First-principles data

| crystal | case | method | remark | shift of the vacuum level from the unmodified surface, relative to the potential deep in the slab [eV] |
|---|---|---|---|---|
| HBr/m-HfO2(-111) at a coverage of 3.1 HBr per nm², starting from the clean surface | 1.31 nm² cell | rev-vdW-DF2//r2SCAN+rVV10 | a rebuilt layer, which a real surface needn't reach | 0.37 |
| Si(110) with top-site H termination (one H per top Si atom) and 9.6 F per nm² substituted for H | 1.25 nm² cell | HSE06//r2SCAN+rVV10 | r2SCAN+rVV10 missed its lab check on level shifts | 1.85 |